| compound | symmetry | system | functional | remark | result |
|---|---|---|---|---|---|
| sinoite (Si2N2O) | - | nickel-for-silicon substitution, net spin 3 μB at charge -1 and 2 μB at charge -2 | r2SCAN | such values missed their lab check | emission width at 0 K (electron capture at charge -1) 0.54 eV; emission width at 0 K (hole capture at charge -2) 0.54 eV |
| α-quartz SiO2 | - | defect pair of a hafnium-for-silicon substitution and a fluorine-for-oxygen substitution, in its lowest form at each charge | HSE06 | not checked against measurements | change in formation energy at a hydrostatic volume change of -1.5% (charge -1, Fermi level at the valence band top) 98 meV; change in formation energy at a hydrostatic volume change of +1.5% (charge -1, Fermi level at the valence band top) -96 meV; change in formation energy at -2% biaxial strain in the (001) plane (charge -1, Fermi level at the valence band top) 265 meV; change in formation energy at +2% biaxial strain in the (001) plane (charge -1, Fermi level at the valence band top) -249 meV; change in formation energy at -1% strain under uniaxial stress along [100] in the most favourable orientation (charge -1, Fermi level at the valence band top) 12 meV; change in formation energy at +1% strain under uniaxial stress along [100] in the most favourable orientation (charge -1, Fermi level at the valence band top) -120 meV |
| AlH(CH3) adsorbed on Al-terminated θ-CuAl2(001) precovered with 2.2 dmap per nm² | - | 1.83 nm² cell, dmap: 1-dimethylamino-2-propoxide | rev-vdW-DF2 | this method missed its lab check on clean surfaces; the surface itself rearranges; the clean surface's cell may differ in width | change in adsorption energy from the clean surface (positive if weaker) -0.03 eV |
| Ir1 Si1 | Pnma | vacancy-mediated migration of titanium, on Ir's site, paired with a vacancy of Ir, axes b < a < c, rich limits set by the pure elements or spontaneous vacancies, ignoring other compounds | optB86b-vdW on r2SCAN geometries | the same calculation in r2SCAN missed its lab check; an upper bound; diffusion in real samples may be far faster | activation energy of diffusion with equilibrium vacancies (Ir-rich) 4.40 eV; activation energy of diffusion with equilibrium vacancies (Si-rich) 3.10 eV |
| reaction SiH* → H* + Si* on Si-terminated Mo3Si(110) precovered with 4.4 Cl per nm² | - | 1.35 nm² cell | harmonic transition-state theory on r2SCAN+rVV10//rev-vdW-DF2 | the same calculation in rev-vdW-DF2 missed its lab check on clean surfaces' barriers | log10 of the forward rate constant in s⁻¹ (200 °C) 8.1; log10 of the forward rate constant in s⁻¹ (300 °C) 9.1; log10 of the forward rate constant in s⁻¹ (400 °C) 9.7; log10 of the backward rate constant in s⁻¹ (300 °C, per site at unit coverages) 11.3 |
| amorphous Ga-Zn oxide (Ga:Zn = 2:1) | - | O atom (bonded to 2 Ga and 1 Zn at 1.81 to 1.97 Å), defect-free, quenched sample 5 | r2SCAN with semicore states | such values missed their lab check; a learned potential made the glass | quadrupole coupling C_Q of ¹⁷O 5.47 MHz |
| wurtzite AlN with Sr on 8.33% of the cation sites and Sn on 8.33% of the cation sites | - | stress-free, one quasi-random Al40Sr4Sn4N48 cell, lowest unconstrained path found for polarization reversal in 48 formula units | HSE06 on r2SCAN+rVV10 geometries | not checked against measurements | switching barrier 68.1 meV per formula unit |
| F/NH-terminated a-Si3N4 (4.3 F/nm², 4.3 NH/nm²) | - | etch step (*N)2(*NH)SiF + HF(g) → (*N)2SiF2···*NH2 (HF adding across the Si-N back bond (to *NH)), at the Si that starts bonded to F at 1.59, N at 1.69, N at 1.80 and N at 1.84 Å, 1.16 nm² cell | HSE06-D3(BJ)//r2SCAN+rVV10 | not checked against measurements; its edge-sharing tetrahedra may be unusually reactive; one patch of a glass that a learned potential made; one site of one small amorphous model; other bonds change too; the surface is metastable, as it has a lower form | reaction energy (from the separated reactants to the product) -2.69 eV |
| Hf_Al near the a-HfO2/a-Al2O3 interface | - | 2.1 Å into the amorphous Al2O3 from interface 1, at a site bonded to 5 O | TASK | one site in one model; the glass itself may hold the carrier; the same calculation in HSE06 missed its lab check | transition level above valence band of amorphous HfO2 (+1/0) 5.17 eV |
| Al1 C1 Ti2 | P63/mmc | migration of the helium interstitial, at the highest saddle for diffusion in three dimensions, He next to 2 Ti and 2 C | r2SCAN | rough, from a coarse k-mesh | relaxation volume 5.4 Å³ |
| bare GaN(10-10) | - | band of the symmetric Ga-N stretch of N bonded to three Ga and Hf (mixed with the skeletal bend at Ga bonded to four N; 2 modes per cell) at the reacting site after the step Hf(NMe2)4 → Hf(NMe2)3* + NMe2*, 1.0 nm² cell | PBEsol | not checked against measurements; the product may have lower forms | infrared intensity (per cell, field normal to the surface) 0.8 km/mol |
| SiO2 on Si0.75Ge0.25(001) strained to Si | - | Si dangling bond (backed by two Si and one Ge, a centre of the Pb family) near the interface, 0.9 Å into the Si0.75Ge0.25 from interface 1, total charge 0, reaction: Si-F + H2O → Si-OH + HF | r2SCAN | one path at one site in one model; not checked against measurements | reverse barrier 0.94 eV |
| O-atom adlayer on Ti5Si3(0001) (Si/Ti-terminated) | - | 10.4 O atoms/nm² | BEEF-vdW on rescaled rev-vdW-DF2 geometries | the same calculation in rev-vdW-DF2 missed its lab check on pure metals; metastable, as a structure with one of the layer's atoms under the surface lies lower | mean adsorption energy per O atom (O taken from gaseous H2O minus H2, negative if exothermic) -1.54 eV |
| (0001) face of bare ruthenium | - | ordered monolayer of the phosphonic acid C12H27O3P (R-PO(OH)2 → RPO3H* + ½ H2, R = dodecyl) | r2SCAN+rVV10 on rev-vdW-DF2 geometries | this kind of calculation missed its lab check | packing density with the lowest energy per molecule (out of 3.17, 3.97 and 4.54) 4.54 molecules/nm² |
| Zn-substituted rocksalt CaO (1 Zn_Ca per 16-f.u. cell) | - | stress-free, space group Im-3m, pseudocubic axes a ≤ b ≤ c | LDA | the same calculation in r2SCAN+rVV10 missed its lab check; functionals give different space groups | soft-mode frequency along a 46 cm-1; soft-mode frequency along b 46 cm-1; soft-mode frequency along c 46 cm-1; soft-mode share of the ionic permittivity along a 0.68; soft-mode share of the ionic permittivity along b 0.68; soft-mode share of the ionic permittivity along c 0.68 |
| amorphous In-Zn-O with In:Zn = 2:1 | - | O atom (neighbours Zn at 2.03 Å (which has 4 O), In at 2.14 Å (5 O), In at 2.25 Å (6 O), In at 2.29 Å (6 O); 2.67 Å from the defect) at an O vacancy (charge 0; the missing O was bonded to 3 In and 1 Zn; nearest metals In at 1.7 Å, In at 2.2 Å, Zn at 2.3 Å, In at 2.7 Å and Zn at 3.4 Å) | r2SCAN with half a core hole | such values missed their lab check; a learned potential made the glass; it may ionize in a larger cell | shift of the onset of the O K-edge absorption (relative to the same atom without the defect) -0.01 eV; shift of the centroid of the O K-edge absorption (relative to the same atom without the defect) -0.39 eV |
| solid In(C7H14NOS)3 (C7H14NOS has SMILES CC(C)N(C(=O)[S-])C(C)C) | - | molecular crystal, space group P-1, 2 formula units per primitive cell | r2SCAN+rVV10//rev-vdW-DF2 | the same calculation in rev-vdW-DF2 missed its lab check on differences between like compounds; melting and decomposition are ignored; a very soft mode may overstate the entropy and pressure | log10 of the vapor pressure in Pa (200 °C) 0.4 |
| zinc-blende ZnS(110) with one H2S per top-layer Zn, one third dissociated into SH and H | - | etch step *Zn + *SH + HF(g) + H2O(g) → *Zn-F + H2O(g) + H2S(g) (HF turning SH into H2S, with H2O as the proton's relay), 1.22 nm² cell | HSE06-D3(BJ)//r2SCAN+rVV10 | not checked against measurements; the product is barely a minimum; the reference surface relaxed to a lower form | reaction energy (from the separated reactants to the adsorbed products, before desorption) 0.13 eV |
| amorphous In-Ga-Zn-O (In:Ga:Zn = 5:1:3) | - | O atom (bonded to 3 In and 1 Zn; 3.00 Å from the defect) at two interstitial H from a split H2 (charge 0; as one H on metal and a hydroxyl; the metals nearest to either H are Zn at 1.7 Å, Zn at 2.0 Å, In at 2.5 Å, In at 2.6 Å and In at 2.6 Å) | r2SCAN | such values missed their lab check; a learned potential made the glass | quadrupole coupling C_Q of ¹⁷O 2.25 MHz; field-gradient asymmetry η 0.30 |
| monoclinic HfO2 | P21/c | defect pair of an interstitial hydrogen atom and a scandium-for-hafnium substitution, in its lowest form at each charge | r2SCAN | the pair may not be bound; not checked against measurements | lowest principal value of the elastic dipole (positive if it expands the crystal) (charge -2, Fermi level at the valence band top) -1.4 eV; middle principal value of the elastic dipole (positive if it expands the crystal) (charge -2, Fermi level at the valence band top) 3.9 eV; highest principal value of the elastic dipole (positive if it expands the crystal) (charge -2, Fermi level at the valence band top) 14.1 eV |
| parallel-plate capacitor of wurtzite-type Al0.67Sc0.33N(0001) with both Ni(111) plates grounded | - | 8 cation planes thick, ordered alloy with zigzag chains of the rarer cation, fcc Ni strained to fit the film, abrupt single-domain model | PBEsol with a finer k-mesh on r2SCAN+rVV10 geometries | the same calculation in HSE06 missed its lab check | electron barrier (interface that the polarization points away from) 1.28 eV; electron barrier (interface that the polarization points toward) 1.39 eV; hole barrier (interface that the polarization points away from) 1.53 eV; hole barrier (interface that the polarization points toward) 1.41 eV |
| amorphous In-Ga-Zn-O (In:Ga:Zn = 1:1:2) | - | O atom (neighbours Ga at 1.93 Å (which has 4 O), Zn at 1.99 Å (3 O), Zn at 2.01 Å (4 O), Zn at 2.03 Å (4 O); 2.59 Å from the defect) at an O vacancy holding one H (charge -1; as H on metal; the missing O was bonded to 2 In and 2 Zn; nearest metals Zn at 1.9 Å, In at 2.1 Å, Zn at 2.7 Å, In at 3.0 Å and Ga at 3.2 Å) | HSE06 ΔSCF on r2SCAN geometries | not checked against measurements; a learned potential made the glass; metals trap two of the electrons, and in HSE06 such forms are almost never as stable as charge +1; without the cell's charged background, about 0.2 eV higher per unit of positive charge | core-level O 1s binding-energy shift (relative to its element's mean in the defect-free film) 0.93 eV |
| amorphous Y2Si2O7 network | - | reaction Si-O + NH3 → Si-NH2 + H-O of one molecule with one Si-O bond, at one 1.65 Å bond picked for a low product, with the attacked Si bonded to 4 O, and the leaving O to 1 Si and 2 Y at angles of 92° and 122° to the bond, in the product | r2SCAN+rVV10 | a learned potential made the glass; other bonds change too | Bader charge of the attacked Si 3.18 e; Bader charge of the leaving O -1.37 e; Bader charge of the molecule's N -1.73 e; Bader charge of the transferred H 0.63 e |
| additional N atom in a-Ir45Ta55 | - | in one cell, at the highest saddle of the easiest endless path, with nearby atoms Ta 2.02, Ta 2.07, Ir 2.19, Ir 2.20, Ta 2.58 Å away, without zero-point energy | r2SCAN | not checked against measurements; for H in metallic glasses such barriers are mostly above the measured ones; a learned potential made the glass | activation energy of permeation (per atom, from N2 gas) 0.13 eV; activation energy of diffusion 2.27 eV |
| heavily doped ZnSe (F-43m) with 3.12% substitution of Se by P ([P] = 6.9×10²⁰ cm⁻³) | - | periodic array of neutral dopants, at the undoped r2SCAN lattice, no spin-orbit coupling | HSE06 on r2SCAN geometries | this method missed its lab check | rise of the absorption edge 0.183 eV; optical effective mass of the holes 0.679 m_e; unscreened plasma energy 1.18 eV |
| bare Pd(111) | - | ordered monolayer of the carboxylic acid C19H38O2 (R-COOH → RCOO* + ½ H2, R = octadecyl), 3.81 molecules per nm², 1 per cell | BEEF-vdW on rev-vdW-DF2 geometries | this kind of calculation missed its lab check; r2SCAN+rVV10's magnetism here may be an artefact; such changes were mostly too negative | change in work function on coating -0.87 eV |
| single W adatom on Cu(100) with 0.25 ML Cr substituted into the top layer | - | - | RPBE | the same calculation in r2SCAN+rVV10 missed its lab check on metal adatoms; the adatom is metastable, as it's lower once it enters or rearranges the surface; functionals disagree on its spin; the added element's arrangement is assumed | adsorption energy from the free atom (negative if bound) -4.131 eV |
| CH2CCH on Al/Cu-terminated η2-CuAl(001) (axis setting b < c < a) | - | - | rev-vdW-DF2 | - | shortest bond from adsorbate C to surface Al 1.96 Å; shortest bond from adsorbate C to surface Cu 2.26 Å; longest C-H bond length within the adsorbate 1.11 Å; longest C-C bond length within the adsorbate 1.44 Å |
| Rh1 Si1 | Pnma | aluminum-for-silicon substitution | PBEsol on r2SCAN geometries | not checked against measurements | solution energy (against bulk Al and bulk Si) 0.32 eV |
| the first transition state in the aqueous oxidation of the Si-H bond of Si(SiH3)3-H (a cluster model of silicon) by H2O2 | - | 2 further explicit waters, etchant at 1 mol/L, multistep oxidation; at this point: Si-O forms | ωB97M-V/SMD//B3LYP-D4 | - | Si-H Wiberg bond order (bond to the leaving group) 0.81; intrinsic atomic orbital charge on the central Si 0.14 e; intrinsic atomic orbital charge on the leaving H -0.23 e; Si-O Wiberg bond order (forming bond) 0.20 |
| Ga7AlAs8 | F-43m | Sr on Ga's site, an ordered alloy, on the 24g site with 4 As neighbours at a mean 2.46 Å | r2SCAN | - | unpaired electrons (charge 0) 1; unpaired electrons (charge -1) 0.0; local moment on the Sr atom (charge 0, in its PAW sphere) 0.04 μB |
| 4H-SiC | P63mc | defect pair of a titanium-for-silicon substitution and a chlorine-for-carbon substitution, 4H polytype, charge +2, spin 1/2, on the quasi-cubic site of C and the quasi-cubic site of Si, about Cs symmetry, nucleus: Ti with 4 C at 1.96 to 2.34 Å, 1 Cl at 2.42 Å and 1 Si at 2.62 Å, part of the defect and with the most spin | r2SCAN on HSE06 geometries | transition-metal guests' couplings missed their lab check; the orbital term is left out, and may be large; in a test radical the isotropic part was over 25% off the all-electron value | axial ⁴⁷Ti hyperfine coupling b (A∥ = a + 2b) 10.2 MHz |